Calculated properties

According to DFT (r2SCAN), Nb2FeSi2 [No. 71] has a closest Fe–Si contact distance of 2.27 Å and a closest Nb–Si contact distance of 2.66 Å. According to DFT (r2SCAN), Pd3Bi2S2 [No. 12] has a closest Pd–S contact distance of 2.34 Å and a closest Pd–Bi contact distance of 2.74 Å. At the r2SCAN+rVV10 level, C8H6Br2Cl2CuN4 [No. 14] shows a closest C–H contact distance of 1.08 Å, a closest C–N contact distance of 1.32 Å, a closest C–Cl contact distance of 1.73 Å, a closest Cu–N contact distance of 2.03 Å and a closest Cu–Br contact distance of 2.42 Å. At the r2SCAN+rVV10 level, RbK4I4Br [No. 87] shows a closest K–Br contact distance of 3.36 Å, a closest K–I contact distance of 3.45 Å and a closest Rb–Br contact distance of 3.48 Å. At the DFT (r2SCAN) level, Ti5VGa2 [P-4m2] shows a Ti–Ti nearest-neighbor distance of 2.50 Å, a closest Ti–V contact distance of 2.51 Å and a closest Ti–Ga contact distance of 2.78 Å. According to DFT (r2SCAN), VPd8In2 [No. 12] has a closest V–Pd contact distance of 2.68 Å, a closest Pd–In contact distance of 2.69 Å and a Pd–Pd nearest-neighbor distance of 2.71 Å. At the r2SCAN+U level, Fe2(PO4)Cl [No. 15] shows a closest P–O contact distance of 1.50 Å, a closest Fe–O contact distance of 1.93 Å and a closest Fe–Cl contact distance of 2.47 Å. At the DFT (r2SCAN) level, Na2LaYO4 [No. 10] shows a closest Y–O contact distance of 2.29 Å, a closest La–O contact distance of 2.41 Å and a closest Na–O contact distance of 2.53 Å. According to r2SCAN+rVV10, C10H15ClCuN2O2S [No. 2] has a closest H–O contact distance of 0.99 Å, a closest H–C contact distance of 1.08 Å, a closest C–O contact distance of 1.26 Å, a closest N–C contact distance of 1.32 Å, a closest C–S contact distance of 1.80 Å and a closest N–Cu contact distance of 1.93 Å. According to r2SCAN+rVV10, C9H9N5O3 [Cc] has a closest H–O contact distance of 1.00 Å, a closest H–N contact distance of 1.03 Å, a closest C–H contact distance of 1.07 Å, a closest O–N contact distance of 1.23 Å, a closest C–N contact distance of 1.31 Å and a C–C nearest-neighbor distance of 1.38 Å. According to DFT (r2SCAN), AuZn15 [P-6m2] has a Zn–Zn nearest-neighbor distance of 2.69 Å and a closest Au–Zn contact distance of 2.72 Å. At the DFT (r2SCAN) level, Ti3WGa2 [No. 123] shows a closest Ti–Ga contact distance of 2.72 Å and a closest Ti–W contact distance of 2.72 Å. At the DFT (r2SCAN) level, SrPdPt2Si2 [No. 164] shows a closest Pt–Si contact distance of 2.42 Å, a closest Pd–Si contact distance of 2.73 Å and a closest Sr–Pt contact distance of 3.35 Å. At the DFT (r2SCAN) level, Sr2RhPd3In4 [No. 115] shows a closest Pd–In contact distance of 2.66 Å, a closest Rh–In contact distance of 2.66 Å and a closest Sr–Rh contact distance of 3.47 Å. At the DFT (r2SCAN) level, Sc2Zr4In3N3 [No. 15] shows a closest Sc–N contact distance of 2.24 Å, a closest Zr–N contact distance of 2.25 Å and a closest Zr–In contact distance of 3.12 Å. According to r2SCAN+rVV10, Ba3TiAs4 [No. 62] has a closest Ti–As contact distance of 2.38 Å, an As–As nearest-neighbor distance of 2.48 Å and a closest Ba–As contact distance of 3.19 Å. At the r2SCAN+U+rVV10 level, Cs5RbZnCoO5 [No. 8] shows a closest Co–O contact distance of 1.82 Å, a closest Zn–O contact distance of 1.88 Å, a closest Cs–O contact distance of 2.79 Å and a closest Rb–O contact distance of 2.84 Å. At the DFT (r2SCAN) level, Mg3MnRh3 [No. 166] shows a closest Mg–Rh contact distance of 2.64 Å and a closest Mn–Rh contact distance of 2.64 Å. According to DFT (r2SCAN), LiTi3Nb(PO4)6 [R3] has a closest P–O contact distance of 1.51 Å, a closest Ti–O contact distance of 1.88 Å, a closest Nb–O contact distance of 1.95 Å and a closest Li–O contact distance of 2.07 Å. At the DFT (r2SCAN) level, ordered CaGa0.25Al0.75 [No. 25] shows an Al–Al nearest-neighbor distance of 2.69 Å, a closest Ga–Al contact distance of 2.70 Å, a closest Ca–Ga contact distance of 3.18 Å and a closest Ca–Al contact distance of 3.19 Å. According to DFT (r2SCAN), AcCmV2O8 [No. 119] has a closest V–O contact distance of 1.71 Å, a shortest Cm–O bond length of 2.45 Å and a closest Ac–O contact distance of 2.50 Å. According to DFT (r2SCAN), NaPuWO4(SO4) [No. 82] has a closest S–O contact distance of 1.49 Å, a closest W–O contact distance of 1.78 Å, a closest Pu–O contact distance of 2.39 Å and a closest Na–O contact distance of 2.48 Å. According to DFT (r2SCAN), ScZr4Zn [P4/mmm] has a closest Zr–Zn contact distance of 2.90 Å, a Zr–Zr nearest-neighbor distance of 3.17 Å and a Sc–Sc nearest-neighbor distance of 3.25 Å. According to r2SCAN+U, NiTi(PO4)2 [No. 11] has a closest P–O contact distance of 1.49 Å, a closest Ti–O contact distance of 1.88 Å and a closest Ni–O contact distance of 1.95 Å.